DFT results

According to DD-PBE0, a peroxide defect formed by hole self-trapping (charge state +2) in amorphous In-Ga-Zn-O (In:Ga:Zn = 3:1:1) (within a few Å of an O site at E_V, initially d(O–Ga) = 1.83 Å, d(O–Zn) = 2.03 Å and d(O–In) = 2.10 Å) (remark: a learned potential made the glass; not checked against measurements, and a related check on crystals missed; a single hole may be bound too weakly; one site in one model) has a U_eff of -0.19 eV.